Calculated properties

At the r2SCAN+rVV10 level, the (310) surface of CuCdGaS3 [C2221] shows a surface formation energy of 0.65 J/m2.
At the r2SCAN+rVV10 level, BNbTa3(021) surface [Cmcm] shows a surface formation energy of 3.30 J/m2.
According to DFT-r2SCAN, the (11-1) surface of epsilon-VO(PO4) [Cc] (remark: may be polar) has a surface formation energy of 0.94 J/m2.
According to DFT-r2SCAN, Mg2ScZn(116) surface [I4/mmm] has a surface formation energy of 1.19 J/m2.
At the DFT-r2SCAN level, δ-NTa(211) surface [Fm-3m] (remark: perhaps lowered by a distortion) shows a surface formation energy of 1.40 J/m2.
According to DFT-r2SCAN, the (0001) surface of PrPa2O6 [P-3m1] has a surface formation energy of 1.07 J/m2.
At the DFT-r2SCAN level, CuNi9Ta2(13-2) surface [C2/m] (nonmagnetic calculation) shows a surface formation energy of 2.28 J/m2.
According to DFT-r2SCAN, CaGdPt4(311) surface [F-43m] has a surface formation energy of 1.52 J/m2.